Crystal; System; Theory; Remark; ¹⁷O C_Q [MHz]
a-InGaZnO₄ (cooling rate 3 K/ps); "O atom (bonded to 2 In and 2 Zn; 3.47 Å from the defect) at an O vacancy (charge +2; the missing O was bonded to 2 Ga and 1 Zn; nearest metals Ga at 1.9 Å, Zn at 1.9 Å, Ga at 2.0 Å, Zn at 3.2 Å and Zn at 3.3 Å)"; HSE06 on r²SCAN geometries; "such values missed their lab check; a learned potential made the glass"; -2.40